DFT results

non-crystalline InGaZnO4 formed by cooling at 270 kelvin per picosecond, O atom (bonded to 1 In, 1 Ga and 1 Zn; to 2 In, 1 Ga and 1 Zn without the defect; 3.05 Å from the defect) at interstitial H (charge -1; as a hydroxyl; nearest metals Ga at 2.2 Å, In at 2.6 Å, In at 2.6 Å, Zn at 2.9 Å and In at 3.4 Å); LAK on r2SCAN geometries (remark: such values missed their lab check; a learned potential made the glass; it may ionize in a larger cell; metals trap two of the electrons, and in HSE06 such forms are almost never as stable as charge +1); nuclear quadrupole coupling constant C_Q of ¹⁷O: 5.15 MHz